First-principles data

## tetragonal Ac2HfN2S2 (space group I4/mmm)
HSE06 results
computed band gap: 1.98 eV